DFT results

crystal & symmetry & system & functional & remark & result \\
\hline
SrSc$_2$TiO$_6$ & R32, #155 & - & GGA-PBEsol & doubtful & direction-averaged hole mass m$_h$ (harmonic mean) 1.569 m_0 \\
AuScO$_2$ & P6$_3$/mmc, #194 & under biaxial strain of +1.5% in the (0001) plane & revPBE & - & direction-averaged hole mass m$_h$ (harmonic mean) 0.880 m_0; strain energy per atom 4.050 meV/atom; average in-plane normal stress (+ tensile, − compressive) 2.884 GPa \\
Al$_3$PAs$_2$ & Imm2, #44 & at the lattice parameters of Ga$_3$PAs$_2$ & r²SCAN & - & direction-averaged hole mass m$_h$ (harmonic mean) 0.301 m_0 \\
gamma-lithium aluminate & - & under biaxial strain of -1.6% in the (001) plane & GGA-PBE & - & direction-averaged hole mass m$_h$ (harmonic mean) 2.442 m_0; strain energy per atom 2.166 meV/atom; average in-plane normal stress (+ tensile, − compressive) -1.991 GPa \\
Sn$_3$GeO$_8$ & P2, #3 & +2% strain along the [010] axis, no transverse cell relaxation & GGA-PBEsol & doubtful & direction-averaged hole mass m$_h$ (harmonic mean) 2.664 m_0 \\
CsY$_2$CAs & P4mm, #99 & - & GGA-PBE & - & direction-averaged hole mass m$_h$ (harmonic mean) 0.695 m_0 \\
GeSi$_3$O$_8$ & C2/m, #12 & - & GGA-PBE & - & direction-averaged hole mass m$_h$ (harmonic mean) 1.311 m_0 \\
Li8HfO6 & R-3 & -1% biaxial strain in the (0001) plane & GGA-PBEsol & - & direction-averaged hole mass m$_h$ (harmonic mean) 1.483 m_0; strain energy per atom 1.147 meV/atom; average in-plane normal stress (+ tensile, − compressive) -2.112 GPa \\
Sc$_4$GaN$_5$ & R$\bar{3}$m, #166 & - & GGA-PBE & - & direction-averaged hole mass m$_h$ (harmonic mean) 0.621 m_0 \\
ZnCdSn2O6 & R3 & - & TASK & - & direction-averaged hole mass m$_h$ (harmonic mean) 2.595 m_0 \\
GaAl$_3$P$_3$As & R3m, #160 & -1.2% [0001] uniaxial strain & r2SCAN+D3(BJ) & - & direction-averaged hole mass m$_h$ (harmonic mean) 0.318 m_0 \\
γ-dicalcium silicate & Pnma, #62 & under biaxial strain of +1% in the (100) plane & GGA-PBEsol & - & direction-averaged hole mass m$_h$ (harmonic mean) 3.495 m_0; strain energy per atom 1.320 meV/atom; average in-plane normal stress (+ tensile, − compressive) 1.692 GPa \\
Pb$_2$InPO$_6$ & Pmm2, #25 & - & GGA-PBE & doubtful & direction-averaged hole mass m$_h$ (harmonic mean) 0.400 m_0 \\
WMoS$_4$ & - & freestanding sheet & GGA-PBE & - & direction-averaged hole mass m$_h$ (harmonic mean) 0.488 m_0 \\
In$_4$AlGaSe$_3$S$_3$ & Cm, #8 & +2% biaxial strain parallel to (001), zero out-of-plane strain & DFT-LDA & - & direction-averaged hole mass m$_h$ (harmonic mean) 0.397 m_0 \\
Ba3HfTi2O9 & Pmm2 & -0.8% biaxial strain in the (001) plane & WC & doubtful & direction-averaged hole mass m$_h$ (harmonic mean) 1.242 m_0 \\
Ga4AlP2As3 & I-4m2 & - & r²SCAN & - & direction-averaged hole mass m$_h$ (harmonic mean) 0.195 m_0 \\
MgZn$_4$O$_5$ & C2/m, #12 & +2.25% strain along the [001] axis, no transverse cell relaxation & r²SCAN & doubtful & direction-averaged hole mass m$_h$ (harmonic mean) 0.905 m_0 \\
Ga$_5$PAs$_4$ & R3m, #160 & +1.5% biaxial strain parallel to (0001), zero out-of-plane strain & GGA-PBEsol & - & direction-averaged hole mass m$_h$ (harmonic mean) 0.081 m_0; strain energy per atom 5.075 meV/atom; average in-plane normal stress (+ tensile, − compressive) 2.538 GPa \\
InAlN2 & P-6m2 & - & GGA-PBE & - & direction-averaged hole mass m$_h$ (harmonic mean) 0.581 m_0 \\
CaCdSbI & Pmm2, #25 & under 1 GPa pressure & GGA-PBE & doubtful & direction-averaged hole mass m$_h$ (harmonic mean) 1.987 m_0 \\
Mg2ZnO3 & P-3m1 & - & GGA-PBE & - & direction-averaged hole mass m$_h$ (harmonic mean) 1.073 m_0 \\
lithium indium oxide & I4$_1$/amd, #141 & - & TPSS & - & direction-averaged hole mass m$_h$ (harmonic mean) 1.034 m_0 \\
Hf$_3$ZrO$_8$ & P1, #1 & under biaxial strain of -1.5% in the (001) plane & GGA-PBE & - & direction-averaged hole mass m$_h$ (harmonic mean) 2.110 m_0; strain energy per atom 7.210 meV/atom; average in-plane normal stress (+ tensile, − compressive) -6.471 GPa \\